Ba<sub>12</sub>V<sub>4</sub>O<sub>19</sub>(101) surface (space group C2/m, no. 12) by DFT-r2SCAN -> γ<sub>surf</sub> 0.58 J/m^2
GdAl23Si6O48 (space group Pm) by DFT-r2SCAN -> enthalpy of formation -3.17 eV/atom
HfMo<sub>6</sub>S<sub>14</sub>I<sub>4</sub>Br<sub>2</sub>Cl<sub>6</sub> (space group C2/m, no. 12) by r2SCAN+D4 -> shear elastic modulus 9 GPa, modulus of elasticity 24 GPa
TlGa<sub>3</sub>N<sub>4</sub> (space group I-42m, no. 121) by DFT-HSE06 -> net magnetization 0.00 Bohr magnetons per atom
Tl(OH)F<sub>2</sub>·H<sub>2</sub>O (space group Cm, no. 8) by r2SCAN+rVV10 -> mean atomic volume 9.3 A^3/atom
Ba<sub>6</sub>PdCu (space group P-31c, no. 163) by DFT-r2SCAN -> shear elastic modulus 7 GPa, modulus of elasticity 18 GPa
HfCuAu (space group P4/nmm, no. 129) by DFT-r2SCAN (remark: the magnetic order is undecided) -> net magnetization 0.07 Bohr magnetons per atom
Tm<sub>2</sub>Fe<sub>2</sub>Br (space group P6<sub>3</sub>/mmc, no. 194) by DFT-r2SCAN -> volumetric mass density 8.46 g/cc, decomposition energy (negative if stable) 34 meV atom⁻¹, DOS at the Fermi level 0.32 per eV per atom
LiTa3O8 (space group C2/c) by DFT-r2SCAN -> net magnetization 0.00 Bohr magnetons per atom
MgZn<sub>5</sub>O<sub>6</sub> (space group P31m, no. 157) by DFT-HSE06 -> computed direct band gap 2.92 eV, volumetric mass density 5.19 g/cc, decomposition energy (negative if stable) 12 meV atom⁻¹
NiRh3Si4 (space group R3) by DFT-r2SCAN -> enthalpy of formation -0.70 eV/atom
3R-LaCuO<sub>2</sub> by r2SCAN, over all directions -> electron effective mass m* 0.80 mₑ